Computed values

formula  system  functional  remark  initial-state O 1s binding-energy shift (relative to its element's mean in the defect-free film) [eV]  initial-state O 1s binding-energy shift (relative to the same atom without the defect) [eV]
low-density a-InGaZnO₄ (ρ = 5.24 g/cm³)  O atom (bonded to 2 In and 1 Ga; 3.14 Å from the defect) at interstitial H (charge -1; as a hydroxyl; nearest metals Zn at 2.4 Å, In at 2.6 Å, In at 3.0 Å, Ga at 3.2 Å and Ga at 3.2 Å)  r2SCAN meta-GGA  not checked against measurements; a learned potential made the glass; metals trap two of the electrons, and in HSE06 such forms are almost never as stable as charge +1; includes a lasting rearrangement of the glass; without the cell's charged background, about 0.2 eV higher per unit of positive charge; with the core hole its sign may differ  0.42  -0.15